With RPBE//r²SCAN+rVV10, we obtain for the reaction Mg* + CNCH3(g) → Mg(CNCH3)* at a top Mg atom (originally bonded to 5 Cl) on MgCl2 (10-14) surface (surface area of 1.56 nm² per cell) (remark: not checked against measurements) a reaction energy of the ligand's uptake of -0.53 eV. With ωB97X-D3(BJ), we obtain for gaseous Zr(OMe)4(OMe2)⁺ (doublet, cation of: (dimethyl ether)tetramethoxozirconium) a zero-point energy of 6.722 eV. Calculations on a Si atom (bonded to 2 Si at 2.31 to 2.35 Å and 1 Ge at 2.40 Å; 2.4 Å from the defect's centre; 1.7 Å into the Si0.75Ge0.25 from the Si0.75Ge0.25/SiO2 interface at the channel's upper face) at a Si vacancy with added 3 H (charge -1; 3.2 Å into the Si0.75Ge0.25 from the Si0.75Ge0.25/SiO2 interface at the channel's upper face) in a stack of HfO2/SiO2 gate stack on Si0.75Ge0.25(001) biaxially strained to Si with r²SCAN ΔSCF on HSE06 geometries (remark: atoms' shifts narrowly missed their lab check; one small model of the interface; the alloy is an ordered stand-in; the frozen core made Si's shifts 12% too large in test molecules) yield a core-level Si 2p binding-energy shift (relative to the same atom without the defect) of -1.35 eV. With r²SCAN with HSE06 band edges, we obtain for Er on Zn's site in MgZn3Se4 (P-43m) (an ordered alloy) (remark: this method missed its lab check) a highest stable charge of 1 e and a lowest stable charge of 0.00 e. Calculations on Au on Si's site next to Sb on Si's site in diamond cubic Si (Fd-3m) (charge -1, spin 1/2, about Cs symmetry, nucleus: Sb with 3 Si at 2.53 Å and 1 Au at 2.64 Å, part of the defect, 2.64 Å from the atom with the most spin) with DD-PBE0 on HSE06 geometries (remark: the isotropic part lacks core polarization) yield an isotropic ¹²¹Sb hyperfine coupling a of -78.3 MHz and an axial ¹²¹Sb hyperfine coupling b (A∥ = a + 2b) of -1.54 MHz. With HSE06 ΔSCF, we obtain for an O atom (bonded to 1 H at 0.96 Å and 3 Hf at 2.18 to 2.25 Å; bonded to the added H; 5.9 Å into the monoclinic HfO2 from the interface) at interstitial H (charge +1; 5.6 Å into the monoclinic HfO2 from the interface) in a stack of monoclinic HfO2(001) on amorphous SiO2 (remark: atoms' shifts narrowly missed their lab check; one small model of the interface) a core-level O 1s binding-energy shift (relative to the same atom without the defect) of 2.60 eV. Calculations on a surface O atom (bonded to 2 Al, and to V of the adsorbate; accepting an H bond from O; level with the adsorbate-free surface's top heavy atom) beside the adsorbed product of the step O-H* + VOCl3 → O-VOCl2* + HCl on hydroxylated α-Al2O3(0001) surface with 15.3 bridging OH groups per nm² (surface concentration Γ = 0.73 nm⁻²) with r²SCAN on r²SCAN+rVV10 geometries (remark: the product may have lower forms) yield a Bader charge of O (ground state) of -1.29 e and a Bader charge of O (with the core hole, counting its charge) of -0.82 e. Calculations on Ir_Ge in Ge-I (charge state -1, free-carrier scattering neglected, defect concentration 1 × 10²⁰ cm⁻³) with r²SCAN + T-matrix and Boltzmann transport (remark: this method missed its lab check on dopants that give free carriers; rough, as its electronic state depends on the k-points) yield a lattice thermal conductivity at 300 K (with only the defect's mass change) of 40.1 W/(m K) and a lattice thermal conductivity at 300 K (with only the defect's force-constant change) of 23.5 W/(m K).